Calculated properties

- Ru(cyclo[CH2CHCHCHCHCH])(CO)3 adsorbed on Ru(0001) precovered with 10.1 O per nm², A = 1.59 nm²: rev-vdW-DF2 (remark: this method missed its lab check on clean surfaces) formation energy relative to Ru(s), CH4(g), H2O(g) and H2(g) 11.14 eV